Calculated properties

amorphous InGaZnO4 of low density (5.53 g/cm³), O atom (neighbours Ga at 1.86 Å (which has 4 O), Zn at 1.91 Å (4 O), In at 2.10 Å (5 O)), defect-free, quenched sample 8, 1 eV broadening, energy scale calibrated to ZnO's measured peak by r²SCAN with a full core hole (remark: not checked against measurements; a learned potential made the glass) → peak cross-section of the O K-edge absorption (1st of 3 peaks) 1.07 Mb, peak cross-section of the O K-edge absorption (2nd of 3 peaks) 0.94 Mb, peak cross-section of the O K-edge absorption (3rd of 3 peaks) 0.37 Mb
HZO (HfZrO4) (space group Pc, No. 7), Al_Hf–Sc_Hf center, spin-1/2 center of approximate C1 symmetry in the -1 charge state, polar o-phase, Hf and Zr ordered on alternate (001) planes by r²SCAN on HSE06 geometries (remark: this charge is never the stable one) → net spin on all the Al atoms -0.01 electrons, net spin on all the Hf atoms 0.00 electrons, net spin on all the O atoms 1.02 electrons, net spin on all the Sc atoms 0.00 electrons, net spin on all the Zr atoms -0.01 electrons
gaseous Rh(iPr-amd)(C2H4), name: (N,N'-diisopropylacetamidinato)(ethylene)rhodium by ωB97M-V//ωB97X-D3(BJ) → change in the cation's energy on relaxing from the neutral's geometry -0.34 eV, change in the anion's energy on relaxing from the neutral's geometry -0.73 eV
isolated Pd(ads) at step B (triangular microfacet) of Ir(111) by transition-state theory on r²SCAN+rVV10 (remark: this method missed its lab check on barriers) → rate per path of hopping along the step's foot (25 °C) 17 s⁻¹, rate per path of hopping along the step's foot (100 °C) 2700 s⁻¹, rate per path of hopping along the step's foot (250 °C) 910000 s⁻¹, rate per path of hopping along the step's foot (400 °C) 2.3e+07 s⁻¹
wurtzite AlN with Be on 8.33% of the cation sites and Hf on 8.33% of the cation sites, stress-free, one quasi-random Al40Be4Hf4N48 cell, uniform polarization reversal through the layered hexagonal structure by LDA (remark: the same calculation in r2SCAN+rVV10 missed its lab check; real films switch at far lower fields) → intrinsic coercive field from the path's steepest slope (forward) 18.2 MV/cm, intrinsic coercive field from the path's steepest slope (backward) 19.1 MV/cm
uncovered (0001) face of titanium, surface Ti atom (bonded to 9 Ti, and to Cl of the adsorbate; level with the adsorbate-free surface's top heavy atom; one of 5 alike) beside the adsorbed product of the step WCl5 → WCl4* + Cl*, surface concentration Γ = 0.84 nm⁻² by RPBE ΔSCF on r²SCAN+rVV10 geometries (remark: its lab check passed, but had no case like this; the product may have lower forms) → core-level Ti 2p3/2 binding energy (from the Fermi level, calibrated to one measured line) 453.76 eV, core-level Ti 2p3/2 binding-energy shift (relative to the substrate's own line) 0.02 eV
initially bare α-Al2O3(1-102), after replacing 4.1 O per nm² by 2 Cl each, reaction O(surface) + 2 HCl(g) → 2 Cl(surface) + H2O(g), 1.22 nm² cell by HSE06//r²SCAN+rVV10 (remark: not checked against measurements; a rebuilt layer, which a real surface needn't reach) → mean reaction energy (from zero up to this coverage) -0.96 eV, mean reaction energy (from 1.6 per nm² up to this coverage) -0.86 eV
β-Ga2O3 (space group C2/m), Sr on Ga's site, charge +1, spin 1, on the Ga site with 6 O at a mean 2.00 Å, about Cs symmetry, nucleus: Ga with 4 O at 1.81 to 1.89 Å, 1.89 Å from the atom with the most spin, mean of 2 alike by HSE06 (remark: a lower, rearranged state exists; the isotropic part lacks core polarization) → isotropic ⁶⁹Ga hyperfine coupling a -30.5 MHz, axial ⁶⁹Ga hyperfine coupling b (A∥ = a + 2b) 0.64 MHz
formation of CH3C(CH3)OH* and H* from CH3CH(CH3)OH* on the Mo(110) slab with EtCp preadsorbed at a surface density of 2.3 nm⁻², lateral cell area: 1.75 nm² by optB88-vdW//rev-vdW-DF2 (remark: the same calculation in rev-vdW-DF2 missed its lab check on clean surfaces' barriers) → activation barrier from the adsorbed reactant 1.33 eV, energy of the transition state relative to the gas-phase reactant 0.56 eV
Mo at the coincidence-site interface joining Rh(111) to TiN(001), interfacial solute density of one atom per 1.00 nm², 16:11 surface cells in coincidence at 4.3°, TiN side strained by 2.4% and -0.8% by RPBE (remark: not checked against measurements; an idealized interface, with no sites tried inside the TiN) → segregation energy from a substitutional site in bulk Rh (negative if bound) (most stable site) -0.11 eV
zinc-blende CdTe (space group F-43m), Ag on Cd's site next to interstitial H, charge 0, C3v symmetry, local vibrational mode: the 2nd highest of 2, a bend or wag of H across its bonds to Te and Ag, 2-fold degenerate by RPBE at r²SCAN's lattice → harmonic wavenumber (64-site cell, one k-point) 380 cm-1
gas-phase dissociative ionization e⁻ + MoO2H(iPr-amd) → MoO2(iPr-amd)⁺ + H + 2 e⁻, iPr-amd: N,N'-diisopropylacetamidinato by r²SCAN-D4//ωB97X-D3(BJ) (remark: not checked against measurements) → thermochemical threshold energy at 0 K 9.36 eV
HfF4(-111), reaction Hf* + 4 F* + Ga(NMe2)3(g) → Hf vacancy + HfF3(NMe2)(g) + GaF(NMe2)2(g) at a top Hf atom (originally bonded to 6 F), 1.78 nm² cell by r²SCAN+rVV10 (remark: this method missed its lab check on which materials etch) → overall reaction energy per atom removed 3.32 eV
AsH3 on the chlorinated rutile TiO2(110) surface carrying 2.6 terminal and 2.6 bridging Cl atoms per nm², undissociated, 0.87 molecules/nm² by HSE06-D3//r²SCAN+rVV10 (remark: not checked against measurements; depends on the slab's thickness) → adsorption energy (negative if bound) -1.02 eV
cubic yttrium oxide, O_i–O_i center, charge -1, spin 1/2, about C1 symmetry, nucleus: O with 1 O at 1.46 Å and 3 Y at 2.21 to 2.39 Å, part of the defect, 5.63 Å from the atom with the most spin by PBEsol on HSE06 geometries (remark: this charge is never the stable one) → isotropic ¹⁷O hyperfine coupling a -0.08 MHz, axial ¹⁷O hyperfine coupling b (A∥ = a + 2b) -0.58 MHz, quadrupole coupling eQVzz/h of ¹⁷O -17.3 MHz, net spin on the atom (in its Voronoi cell) 0.003 electrons
clean zincblende ZnS(110), etch step *SH + *SH → *S + H2S(g) (H2S forming from SH and a neighbouring SH; once the site has reacted with 2 HBr), A = 1.22 nm² per surface cell by transition-state theory on ωB97M-V//r²SCAN+rVV10 (remark: not checked against measurements; the initial surface may have a lower form) → log10 of the rate constant of crossing the barrier in s⁻¹ (25 °C) -5.5, log10 of the rate constant of crossing the barrier in s⁻¹ (250 °C) 2.6, log10 of the rate constant of crossing the barrier in s⁻¹ (600 °C) 6.8
luzonite AlGa3As4, Be_Ga, atomically ordered alloy by HSE06 + a hydrogenic model with r²SCAN's band mass (remark: not checked against measurements) → transition level above valence band (0/-1) 0.04 eV, transition level below conduction band (0/-1) 1.63 eV
near-interface V_O–S defect in the m-HfO2(001)/a-SiO2 stack, distance to interface 1 = 0.2 Å, in m-HfO2 by HISS (remark: one site in one model; shallow levels aren't counted; the defect moves or rebonds away from this site; includes a wider rearrangement of the stack) → stable charge with the Fermi level at the VBM of monoclinic HfO2 2 e, stable charge with the Fermi level at the CBM of monoclinic HfO2 0.00 e
CF3C(O)CCOH(a) → CF3C(O)CCO(a) + H(a) on the Rh(100) facet by r²SCAN+rVV10//rev-vdW-DF2 (remark: not checked against measurements) → reaction energy (each species adsorbed separately) 0.07 eV
clean MgO(100), C atom (bonded to O and Mo; one of 5 alike) of intact adsorbed Mo(CO)6, surface concentration Γ = 0.71 nm⁻² by HSE06 ΔSCF on r²SCAN+rVV10 geometries (remark: its lab check passed, but had no case like this; a bond of the surface opens; less sure, as electrons probably drifted into a level that the hole pulls down) → core-level C 1s binding energy (from the vacuum level of the adsorbate-free surface, calibrated to one measured line) 291.45 eV
gaseous Se(NMe2)2, name: bis(dimethylamido)selenium by binary-encounter-Bethe (BEB) theory on G0W0 levels//ωB97X-D3(BJ) (remark: not checked against measurements) → total electron-impact ionization cross section at 70 eV 21.8 Å², total electron-impact ionization cross section at 100 eV 20.9 Å², total electron-impact ionization cross section at 200 eV 16.3 Å², total electron-impact ionization cross section at 500 eV 9.46 Å², total electron-impact ionization cross section at 1000 eV 5.70 Å²
Sn adatom at a close-packed Cu(100) step by transition-state theory on RPBE with r²SCAN+rVV10's prefactor (remark: the same calculation in r2SCAN+rVV10 missed its lab check on barriers) → rate per path of hopping on the terrace (25 °C) 160000 s⁻¹, rate per path of hopping on the terrace (100 °C) 4.3e+06 s⁻¹, rate per path of hopping on the terrace (250 °C) 1.9e+08 s⁻¹, rate per path of hopping on the terrace (400 °C) 1.5e+09 s⁻¹
(2×1)-reconstructed Si0.5Ge0.5(100) surface with each dimer atom terminated by one hydrogen atom, etch step H(g) → H (on the site's neighbour Si), with the surface's Si-Si parted (the first reaction of H• near the Ge-Si back bond of (*Ge)(*Si)(*SiH)GeH), near the site: one Si that starts bonded to Si at 2.34, Si at 2.36, Si at 2.39 and Ge at 2.40 Å, 1.22 nm² cell by r²SCAN+rVV10 (remark: one random arrangement of the alloy) → change in the cell's outward dipole (with the products adsorbed, from the surface before the step) -0.07 e Å
NbSi2 (space group P6222), interstitial Na by PBEsol on r²SCAN geometries (remark: not checked against measurements; it pushes an atom of Si off its site) → solution energy (against bulk Na) 6.28 eV
low-cristobalite SiO2(101) carrying 4.9 single (Q³) SiOH groups per 100 Å², reaction O-AlMe2* + AcOH → O-AlMe(OAc)* + CH4 (co-reactant's ligand exchange; following O-H* + AlMe3 → O-AlMe2* + CH4; the grafted Al is bonded to one O and one OH of the surface), lateral cell size 1.63 nm² by r²SCAN+rVV10 (remark: not checked against measurements) → reaction energy (from the separated reactants to the separated products) -2.05 eV, reaction energy (from the separated reactants to the separated products, at the best site found) -2.11 eV, reaction energy (from the separated reactants to the adsorbed products, before desorption) -2.22 eV, desorption energy of the gaseous product 0.16 eV
amorphous Ga-Zn-O with Ga:Zn = 1:1, O atom (bonded to 2 Ga and 1 Zn; 2.53 Å from the defect) at interstitial H (charge +1; as a hydroxyl; nearest metals Zn at 2.3 Å, Ga at 2.3 Å, Zn at 2.4 Å, Ga at 2.6 Å and Ga at 2.6 Å) by r2SCAN (remark: such values missed their lab check; a learned potential made the glass) → quadrupole coupling C_Q of ¹⁷O 5.94 MHz, field-gradient asymmetry η 0.25
bare tetragonal W2N(001), of the β-Mo2N type, ordered monolayer of the thiol C4H10S (R-SH → RS* + ½ H2, R = butyl), 3.64 molecules per nm², 2 per cell by rev-vdW-DF2 (remark: not checked against measurements; the uncoated surface has a lower, rebuilt form) → reaction energy per molecule (from the uncoated surface and the gas, negative if favourable) -2.52 eV, reaction energy per area (from the uncoated surface and the gas, negative if favourable) -9.2 eV/nm²
monoclinic hafnium oxide, Sr_Hf–Ta_Hf center, charge 0, spin 1/2, about C1 symmetry, nucleus: Hf with 7 O at 2.03 to 2.23 Å, 3.09 Å from the atom with the most spin by r²SCAN on HSE06 geometries → net spin on the atom (in its Voronoi cell) -0.004 electrons
INT3 species formed when aqueous H3PO4 cleaves the Si-N bond of the silicon nitride cluster model Si(NH2)2(OH)-NHSiH3, 2 further explicit waters, etchant at 1 mol/L, associative path; at this point: adduct by B3LYP-D4/C-PCM → Si-N distance (bond to the leaving group) 1.935 Å
amorphous In-Zn-O with In:Zn = 1:2, O atom (bonded to 2 In and 2 Zn; 3.58 Å from the defect) at an O vacancy holding two H (charge +2; as one H on metal and a hydroxyl; the missing O was bonded to 1 In and 3 Zn; nearest metals Zn at 1.9 Å, Zn at 2.0 Å, In at 2.2 Å, Zn at 2.2 Å and Zn at 2.8 Å) by r2SCAN (remark: such values missed their lab check; a learned potential made the glass) → quadrupole coupling C_Q of ¹⁷O -2.97 MHz, field-gradient asymmetry η 0.62
thermal Ni(CH2CHCH2)2–SiH4 ALD of NiSi onto a NiSi(010) slab terminated by both Ni and Si (axes b < a < c), doses: 10 Pa for 2 s then 100 Pa for 10 s, with 5 s purges by a mean-field microkinetic model on r²SCAN+rVV10//rev-vdW-DF2 (worse than guessing on published processes) (remark: this model missed its lab check; growth from the precursor alone may be false; the precursor already loosens a ligand as it lands; the model has no sink for the precursor's carbon, so any that stays limits growth; saturation is unsure, as dense layers rebuild the surface; no growth of NiSi, with solid SiC favoured; that may be false, as this functional puts deposition too far uphill; a gap in growth may be false, as a full layer can jam in the model) → net Ni growth per cycle (200 °C) 0.024 atoms/nm², net Si growth per cycle (200 °C) 0.048 atoms/nm²
a-Ru50Mo50, from a melt-quench simulation by PBEsol (remark: a learned potential made the glass) → density of states at the Fermi level 0.91 states/(eV atom)